* Ti3Ru4Sb2 (space group R3m): r2SCAN shear modulus μ 97 GPa, Young modulus 251 GPa
* Sc₂BiO₃Cl₃ (space group P31m, #157): r2SCAN+rVV10 shear modulus μ 32 GPa, Young modulus 86 GPa
* Cs₃TeSe (space group P-6, #174): r2SCAN+rVV10 shear modulus μ 6 GPa, Young modulus 16 GPa
* HfSc₂MgTe₆ (space group P-31m, #162): r2SCAN+rVV10 shear modulus μ 22 GPa, Young modulus 55 GPa
* TiCdLi₂Te₄ (space group I-42m, #121): r2SCAN+rVV10 shear modulus μ 8 GPa, Young modulus 21 GPa
* InMn₂SbO₆ (space group R3, #146): r2SCAN+U shear modulus μ 56 GPa, Young modulus 150 GPa
* PbPd₃Mn₂ (space group P4/nmm, #129): r2SCAN shear modulus μ 28 GPa, Young modulus 76 GPa
* ReZnSiO₂N₂ (space group P-4m2, #115): r2SCAN shear modulus μ 101 GPa, Young modulus 267 GPa
* PdCaO₂ (space group P4/mmm, #123): r2SCAN+rVV10 shear modulus μ 60 GPa, Young modulus 156 GPa
* Sn₄LiSe₈ (space group R3m, #160): r2SCAN shear modulus μ 16 GPa, Young modulus 41 GPa
* MoLaO₄ (space group P2₁/c, #14): r2SCAN+U shear modulus μ 53 GPa, Young modulus 139 GPa
* In₂BaTe₄ (space group Cccm, #66): r2SCAN+rVV10 shear modulus μ 14 GPa, Young modulus 36 GPa